Compound  Symmetry  Case  Method  Remark  Result
ordered Cd0.5Zn0.5Te  R3m  (0001) biaxial strain ε = -3% (a {111} plane of the underlying cubic structure)  PBEsol  -  unit-cell parameter a 4.289 angstrom; c-axis length 22.40 angstrom
Fe2Al3Si  Fd-3m  substitutional As on the Al site, 1 in every 12 substituted  PET-OMat-S (machine-learned potential)  -  energy of substitution 1.31 eV
AuSn2Sb  R-3m  (10-10) facet, slab thickness = 6.1 Å  HSE06  doubtful: it includes the strain energy of another functional's geometry  E_surf 0.41 J/m2
Ti6CoCu5  Cmm2  (010) facet, slab thickness = 12.9 Å  LDA  -  workfunction 4.45 eV